According to r²SCAN molecular dynamics, the recoil ejection of HfF from the surface of hydroxylated monoclinic HfO2(001), with 7.6 bridging OH per nm², then modified (added HF: 0.9 per nm²) (kick along the outward normal to the group HfF as a whole, which has 6 Hf-O bonds to the surface and whose Hf lies 1.90 Å below the highest atom, 1.06 nm² cell at 0 K, one trajectory after a recoil of 18.02 eV, the departing fragment being the kicked atoms with any ligands that hung on them, less any that have broken away) (remark: may be off, as the trajectory didn't conserve energy well) has a surface-ward force on the departing fragment at 276.21 fs of 0.66 eV/Å.